First-principles data

Na4GaI5 (100) (C2/m), 13.1 Å thick layer | HISS | calculated energy gap 3.84 eV
YHf4Ru5 (110) (P4/mmm), 4.6 Å thick layer | HSE03 (remark: doubtful: it includes the strain energy of another functional's geometry) | γ_surf 2.28 J/m2
Hf2ZrAlN (Cmc21) | DFT (PBEsol) | K0 155 GPa
RhCu2Zn5 (C2/m), V_Rh^{×}, supercell size: 32 atoms | HSE06 hybrid DFT | mean density of states in a window of roughly ±0.4 eV centred on EF 0.227 states/eV per atom
Cu2O (Pn-3m), Rh substituting for Cu, 1 in 16 | HSE06 hybrid DFT | a-axis length 4.289 Å | ⟨d⟩ from the doped site to its 2 NNs 2.050 Å | relative change in mean atomic volume 0.356 %
HHgOF (P212121), Cd_Hg, site fraction 1/8 | r²SCAN0 | calculated largest energy gap near the Fermi level 3.702 eV | calculated ε(lowest unoccupied) − ε(highest occupied) 3.702 eV
ordered Sr0.5Ca0.5PbTe2 (P2/m), Cu_i^{×}, 32-atom supercell, referenced to the pure elements | PET-MAD-S 1.6 (machine-learned potential) | energy of formation 1.36 eV
Sb2Se (P-3m1), neutral Se vacancy (6-fold site), 36-atom cell, Se-rich | r²SCAN+D3(BJ) | energy of formation 1.94 eV
DyCu4Al8 (C2/m) | HSE06 hybrid DFT | mean density of states in a window of roughly ±0.4 eV centred on EF 0.207 states/eV per atom | spin polarization ratio near the Fermi energy 2.47 % | largest local magnetic moment (spin contribution) 5.083 μB
Ti4TaAl2C3 (R3m), S_C (site 3 of 3), site fraction 1/12 | HSE06 hybrid DFT | mean density of states in a window of roughly ±0.4 eV centred on EF 0.275 states/eV per atom
Mg2GaPN4 (Pmn21), Cu substituting for Mg, 25% Cu | PBEsol+DMFT | max. long-lived d moment (PM state) 0.911 μB | largest instantaneous d-shell moment m_inst 0.970 μB
GdCoC (P42/mmc) | PBEsol+DMFT | max. long-lived d moment (PM state) 0.653 μB | largest instantaneous d-shell moment m_inst 1.534 μB
Ba5Ga (P4/mmm), Sr_Ba (site 2 of 3), site fraction 1/20 | DFT (PBEsol) | mean density of states in a window of roughly ±0.4 eV centred on EF 1.371 states/eV per atom
La2RhPt3Si4 (P-4m2) | PET-OMAD-S (machine-learned potential) | K0 145 GPa
BaNi4Ga6 (P-6m2), neutral Ga vacancy (11-fold site), 33-atom cell | DFT (PBEsol) | mean density of states in a window of roughly ±0.4 eV centred on EF 0.486 states/eV per atom
WRh3Al2, film, in (101) orientation,, thickness ≈ 11 Å, indexed as {301} in the underlying tetragonal cell | HSE06 hybrid DFT | mean density of states in a window of roughly ±0.2 eV centred on EF 0.262 states/eV per atom